amorphous InGaZnO4 with 6.9 OH per nm², reaction O-H* + O-AlEt2* → (O)2AlEt* + C2H6 (later ligand exchange; following O-H* + AlEt3 → O-AlEt2* + C2H6; the grafted Al is bonded to one O and one OH of the surface), 1.16 nm² cell by r²SCAN+rVV10 (remark: this method missed its lab check on barriers; one patch of a glass that a learned potential made; other bonds change too; the products lie above the transition state; the saddle covers only part of the step) -> E_act, measured from the start of the reaction coordinate 0.96 eV, overall activation energy, largest rise from any state to a later one, with desorption included 1.18 eV
amorphous Zn₂SiO₄ network, reaction Zn-O + H2O → Zn-OH + H-O of one molecule with one Zn-O bond, one representative site: d(Zn–O) = 2.07 Å, attacked Zn neighbors 5 O, leaving O neighbors 1 Si + 3 Zn, ∠Zn–O–X = 96°, 117°, 121° from this bond by rev-vdW-DF2 on r²SCAN+rVV10 geometries (remark: barely checked against measurements; a learned potential made the glass; other bonds change too; probably about 0.2 eV too low, to judge by coupled cluster on molecules; the search is unsure in glasses with a metal; a higher saddle may lie on the way) -> E_TS (vs. free gas + empty glass) 1.40 eV, activation barrier ΔE‡ referenced to the molecule's most stable precursor state at the bond 0.58 eV
wurtzite ZnO, Zn-site Mn, total magnetic moment 4 μB for q = +1 and 5 μB for q = 0 by HISS (remark: from an extrapolated curve; such barriers missed their lab check, and real ones can be far lower) -> classical hole-capture energy barrier from the crossing of the configuration-coordinate curves, initial charge 0 0.00 eV
deposition of TiSi₂(s) from TiCl₄(g) and 4 SiH₃CH₃(g), releasing 2 SiCl₂(g), 4 H₂(g) and 4 CH₄(g) by ωB97M(2) with measured sublimation enthalpies and rev-vdW-DF2's formation energy of the solid (remark: the same calculation in ωB97M-V missed its lab check) -> ΔH(298 K) of reaction 1.21 eV
uncovered W(110) vs. NH₂/NH-terminated amorphous Si₃N₄ (4.3 and 4.3 per nm² respectively), initial uptake of MoOF4 after the inhibitor bis(dimethylamino)dimethylsilane (100 Pa; a full layer wherever it stays), at 10 Pa precursor by transition-state theory on r²SCAN+rVV10 (no better than guessing on published processes) (remark: this method missed its lab check on sticking probabilities; first steps on ideal surfaces, not a film's selectivity; one patch of a glass that a learned potential made; the slab has a lower form; this approach missed its lab check on selectivity; uptake on W(110) is rough) -> log10 of the ratio of the uptake rate on W(110) to that on Si₃N₄ at 250 °C 0.0, log10 of the ratio of the uptake rate on W(110) to that on Si₃N₄ at 400 °C 0.0
AlHCl₂* → AlHCl* + Cl* on Rh(111) by rev-vdW-DF2 (remark: this method puts whole depositions too far uphill; a bond is so stretched that an adsorbate may be little more than its pieces) -> Δ_rE for separately adsorbed species -0.18 eV
electron-impact dissociative attachment of PHF₂ gas forming PF₂ and H⁻ by ωB97M-V//ωB97X-D3(BJ) (remark: not checked against measurements) -> thermochemical threshold E_th(0 K) 2.39 eV
initially bare AlN(10-10), after adsorbing 6.5 HBr per nm², removal of one surface atom as NH3(g), 0.93 nm² cell by rev-vdW-DF2//r²SCAN+rVV10 (remark: not checked against measurements; an upper bound) -> E_rem, lowest value among the sites found, any ligands sourced from the surface 3.56 eV
uncovered (110) face of molybdenum, C atom (bonded to 3 H and Si; one of 2 alike) of intact adsorbed SiMe2(NMe2)2, surface concentration Γ = 0.89 nm⁻² by r²SCAN on r²SCAN+rVV10 geometries (remark: at best metastable, as a reacted form is lower) -> initial-state Bader charge of C (no core hole) -0.78 e
ferroelectric Pca2_1 ZrO₂(001) film sandwiched between Zr-terminated ZrN(111) electrodes under short-circuit conditions, 8 cation planes thick, rocksalt ZrN coherently strained to the film, sharp interfaces, no domain walls, polarization with respect to cubic fluorite, plane number increasing across the film in the polarization direction by r²SCAN+rVV10 (remark: not checked against measurements; the electrode is strained by up to 6.2%) -> average cation Bader charge in cation layer 1 2.26 e, average cation Bader charge in cation layer 2 2.67 e, average cation Bader charge in cation layer 3 2.68 e, average cation Bader charge in cation layer 4 2.68 e, average cation Bader charge in cation layer 5 2.68 e, average cation Bader charge in cation layer 6 2.65 e
H₂ on Pt(111) by detailed balance with unit sticking on rev-vdW-DF2 (remark: this method missed its lab check on binding energies) -> log10 of the thermal desorption rate constant k_des in s⁻¹ at 200 °C 11.6, log10 of the thermal desorption rate constant k_des in s⁻¹ at 300 °C 11.6, log10 of the thermal desorption rate constant k_des in s⁻¹ at 400 °C 11.5
aqueous cleavage of the Zn-O bond of Zn(OH)(H2O)2-OIn(OH)2(H2O) (a cluster model of an oxide of In, Ga, Zn or Sn, such as IGZO or ITO) by acid hydrolysis with H3O⁺, 3 extra explicit H2O, [etchant] = 1 M, hydrolysis pathway by ωB97M-V/SMD//B3LYP-D4 (remark: this method missed its lab check; the metal has fewer neighbors than in many solids, so may react far more easily than its film; the metal may hold too few waters; ωB97M-V's barriers on metals are below measured ones; forms with a further bridge, which can be much lower, were left out) -> Gibbs energy of activation at 25 °C taken as the largest increase from the reactants or any preceding minimum 31.9 kJ mol⁻¹, lg(k/s⁻¹) per bond from Eyring theory at 25 °C and c(etchant) = 1 mol/L 7.2
Cu₃Au (space group No. 221), superlattice intrinsic stacking fault on (111), 1/3[1̄1̄2] shift, biaxially compressed by 2% parallel to the fault by LDA on r²SCAN geometries (remark: the same calculation in r2SCAN missed its lab check) -> fault energy per unit area 48.2 mJ/m²
dimerized Si(100) (2×1) with a single F chemisorbed on every dimer atom, recoil ejection of F from the surface, kick 25° from the outward normal at a random open azimuth to the F atom, which has 1 F-Si bond to the surface and is outermost, 1.18 nm² cell at 0 K by r²SCAN -> fluorine–silicon bond length to the surface before the kick 1.61 angstrom, q(F) of the kicked atom (Bader partitioning, before recoil) -0.85 e
amorphous In-Ga-Zn-O (In:Ga:Zn = 2:1:2), In atom (neighbours O at 2.08, 2.09, 2.13, 2.27 and 2.33 Å; nearest metal Zn at 2.93 Å; 2.43 Å from the defect) at an O vacancy (charge +1; the missing O was bonded to 3 In and 1 Ga; nearest metals Ga at 1.8 Å, In at 2.4 Å, In at 2.4 Å, In at 2.5 Å and Ga at 3.6 Å) by HSE06 on r²SCAN geometries (remark: a learned potential made the glass; this form is never the stable one in HSE06) -> s-projected atomic spin population (PAW sphere) 0.002 electrons, p-projected spin density integrated over the atomic PAW sphere 0.003 electrons, d contribution to the atomic spin moment inside the PAW sphere 0.003 electrons
NiCl2(10-14) with one added NiCl2 unit, reaction Ni(PMe3)* + 2 Cl* → NiCl2(PMe3)(g) at the added Ni atom (originally bonded to 4 Cl), 1.44 nm² cell by r²SCAN+rVV10 (remark: not checked against measurements; a structure isn't fully relaxed; another spin state is close in energy) -> energy to desorb the etch product 2.08 eV
*CH₂CCHCCH → *CHCCHCCH + *H on RuAl(100) (Al-terminated) by rev-vdW-DF2 (remark: not checked against measurements) -> Δ_rE for separately adsorbed species 0.13 eV
amorphous oxide of Ga and Zn in the atomic ratio 1:2, O atom (bonded to 1 Ga and 2 Zn; 3.60 Å from the defect) at interstitial H (charge -1; as a hydroxyl; nearest metals Zn at 2.3 Å, Zn at 2.4 Å, Ga at 2.6 Å, Ga at 2.6 Å and Ga at 2.9 Å) by r²SCAN (remark: such values missed their lab check; a learned potential made the glass; metals trap two of the electrons, and in HSE06 such forms are almost never as stable as charge +1; the sign means little, as η is near 1) -> oxygen-17 quadrupolar coupling C_Q 4.97 MHz, electric field gradient asymmetry parameter 0.96
initially bare Cu(110), after adsorbing 5.6 Cl per nm², removal of one surface atom as Cu(g), 0.72 nm² cell by RPBE//r²SCAN+rVV10 (remark: not checked against measurements; an upper bound) -> E_rem, lowest value among the sites found, any ligands sourced from the surface 3.49 eV
amorphous oxide of In and Zn in the atomic ratio 2:1, O atom (bonded to 4 In; 2.95 Å from the defect) at an O vacancy (charge 0; the missing O was bonded to 3 In; nearest metals In at 1.4 Å, In at 2.1 Å, In at 2.4 Å, In at 3.3 Å and In at 3.3 Å) by r²SCAN (remark: such values missed their lab check; a learned potential made the glass) -> oxygen-17 quadrupolar coupling C_Q -2.32 MHz, electric field gradient asymmetry parameter 0.30
CoSi2, (153) surface, fluorite structure, unreconstructed, terrace ending in a whole Si-Co-Si layer, vicinal to (111), lowest-energy edge termination in PBEsol at midway chemical potentials, whose least coordinated atom is Si with 5 neighbours, with 1 more Si atom per period than the crystal and its terraces would have by r²SCAN+rVV10 on rescaled PBEsol geometries (remark: not checked against measurements) -> specific surface energy (chemical potentials midway between the pure elements' limits) 2.27 J m⁻²
amorphous oxide of In and Ga in the atomic ratio 1:5, In atom (bonded to 5 O; 3.37 Å from the defect) at an O vacancy holding one H (charge -1; as H on metal; the missing O was bonded to 3 Ga; nearest metals Ga at 2.1 Å, Ga at 2.2 Å, Ga at 2.3 Å, Ga at 3.1 Å and Ga at 3.7 Å) by r²SCAN (remark: such values missed their lab check, which had only other elements; a learned potential made the glass; metals trap two of the electrons, and in HSE06 such forms are almost never as stable as charge +1; includes a lasting rearrangement of the glass; the sign means little, as η is near 1) -> ¹¹⁵In quadrupole coupling C_Q (eQV_zz/h) 207 MHz, electric field gradient asymmetry parameter 0.92
hydrogenated amorphous silicon carbide (SiC:H) with 42% H (modelled as Si40C44H60), reaction Si-Si + H2 → Si-H + H-Si of one molecule with one Si-Si bond, at one 2.4 Å bond picked as typical, with the attacked Si bonded to 3 C and 1 Si, and the leaving Si to 1 H, 1 C and 2 Si at angles of 106°, 107° and 115° to the bond, before the molecule comes by r²SCAN+rVV10 (remark: the glass is a bond-switching model) -> Bader charge on the attacked Si atom 2.21 e, atoms-in-molecules (AIM) net charge of the leaving silicon 1.09 e
isolated system of two neutral sulfur atoms, lowest-lying state found, measured from the free-atom dissociation limit by scalar-relativistic LDA (remark: not checked against measurements) -> interaction energy at a separation of 0.15 Å 9241.6 eV, interaction energy at a separation of 0.2 Å 5326.5 eV, interaction energy at a separation of 0.25 Å 3344.8 eV, interaction energy at a separation of 0.3 Å 2267.6 eV, interaction energy at a separation of 0.35 Å 1647.1 eV, interaction energy at a separation of 0.4 Å 1196.1 eV